## yttrium molybdenum oxide (Y2Mo4O15) (space group P21/c), molybdenum self-interstitial (Mo(i))
HSE06 results
remark: further charges may be stable
transition level above valence band (+6/+5): 0.08 eV
transition level below conduction band (+6/+5): 4.71 eV
transition level above valence band (+5/+4): 1.02 eV
transition level below conduction band (+5/+4): 3.78 eV
transition level above valence band (+4/+3): 1.59 eV
transition level below conduction band (+4/+3): 3.20 eV

## ThNBr (space group P4/nmm), Tm on Th's site
r2SCAN+rVV10 with HSE06 band edges results
remark: 4f levels left out
transition level above valence band (+3/-1): 0.89 eV
transition level below conduction band (+3/-1): 2.74 eV